DFT results

Calculations on a wurtzite-phase Al0.67Sc0.33N(0001) layer between two molybdenum (110) contacts held at the same potential (8 cation planes thick, ordered alloy with zigzag chains of the rarer cation, bcc Mo strained to fit the film, abrupt single-domain model, with 1 N added for each outermost cation at its top interface, polarized toward the top interface) with r2SCAN+rVV10 (remark: not checked against measurements; includes any change in the interface's reconstruction) yield an energy of the N-enriched interface relative to the stoichiometric one (N2 reservoir at 0 K, no corrections) of -1.85 eV per N added.

With PBEsol with a finer k-mesh on r2SCAN+rVV10 geometries, we obtain for a shorted capacitor of polar (Pca21) Hf0.5Zr0.5O2 (001) between Mo(110) electrodes (8 cation planes thick, ordered alloy, bcc Mo strained to fit the film, abrupt single-domain model, polarization counted from cubic fluorite, with 1/2 N added for each outermost cation at its top interface, polarized away from the top interface) (remark: not checked against measurements; includes any change in the interface's reconstruction) an energy of the N-enriched interface relative to the stoichiometric one (N2 reservoir at 0 K, no corrections) of -1.92 eV per N added.

Calculations on a wurtzite-phase Al0.67Sc0.33N(0001) layer between two platinum (111) contacts held at the same potential (8 cation planes thick, ordered alloy with zigzag chains of the rarer cation, fcc Pt strained to fit the film, abrupt single-domain model, with 2/3 N added for each outermost cation at its top interface, polarized away from the top interface) with spin-polarized r2SCAN+rVV10 on geometries relaxed without spin (remark: not checked against measurements; an electrode reconstructed; includes any change in the interface's reconstruction) yield an energy of the N-enriched interface relative to the stoichiometric one (N2 reservoir at 0 K, no corrections) of 1.15 eV per N added.

Calculations on a shorted FeCAP made of (001)-oriented Pca21 Hf0.5Zr0.5O2 and W(110) electrodes (8-cation-layer monodomain film, cation-ordered, sharp interfaces, bcc W electrodes strained to the film lattice, 1/2 excess N per terminal cation at the top interface, P referenced to cubic fluorite and directed toward the top electrode) with PBEsol on r2SCAN+rVV10 geometries (remark: not checked against measurements; includes any change in the interface's reconstruction) yield an energy of the N-enriched interface relative to the stoichiometric one (N2 reservoir at 0 K, no corrections) of -2.13 eV per N added.

Calculations on a wurtzite-phase Al0.67Sc0.33N(0001) layer between two aluminum (111) contacts held at the same potential (8 cation planes thick, ordered alloy with zigzag chains of the rarer cation, fcc Al strained to fit the film, abrupt single-domain model, with 1/3 N added for each outermost cation at its top interface, polarized toward the top interface) with PBEsol on r2SCAN+rVV10 geometries (remark: not checked against measurements; an electrode reconstructed; an electrode reconstructed in the reference capacitor; includes any change in the interface's reconstruction) yield an energy of the N-enriched interface relative to the stoichiometric one (N2 reservoir at 0 K, no corrections) of -2.29 eV per N added.

Calculations on a shorted capacitor of polar (Pca21) Hf0.5Zr0.5O2 (001) between Ti-ended TiN(111) electrodes (8 cation planes thick, ordered alloy, rock-salt TiN strained to fit the film, abrupt single-domain model, polarization counted from cubic fluorite, with 1/2 N added for each outermost cation at its top interface, polarized away from the top interface) with RPBE on r2SCAN+rVV10 geometries (remark: not checked against measurements; the film became distorted at an interface; the reference film became distorted at an interface; includes any change in the interface's reconstruction) yield an energy of the N-enriched interface relative to the stoichiometric one (N2 reservoir at 0 K, no corrections) of -2.92 eV per N added.

With r2SCAN+rVV10, we obtain for (0001)-oriented wurtzite Al0.67Sc0.33N between short-circuited titanium-terminated TiN(111) electrodes (8 cation planes thick, ordered alloy with zigzag chains of the rarer cation, rock-salt TiN strained to fit the film, abrupt single-domain model, with 1 N added for each outermost cation at its top interface, polarized toward the top interface) (remark: not checked against measurements; the electrode is strained by up to 5.6%; includes any change in the interface's reconstruction) an energy of the N-enriched interface relative to the stoichiometric one (N2 reservoir at 0 K, no corrections) of -2.81 eV per N added.

Calculations on a shorted FeCAP made of (111)-oriented Pca21 Hf0.5Zr0.5O2 and Ru(0001) electrodes (ordered alloy, 6 cation layers thick, Ru (hcp) strained to the film's in-plane lattice, single up-polarized domain, abrupt interfaces, polarization zero at cubic fluorite, top interface enriched by 1/2 N per topmost cation) with PBEsol with a finer k-mesh on r2SCAN+rVV10 geometries (remark: not checked against measurements; includes any change in the interface's reconstruction) yield an energy of the N-enriched interface relative to the stoichiometric one (N2 reservoir at 0 K, no corrections) of -1.11 eV per N added.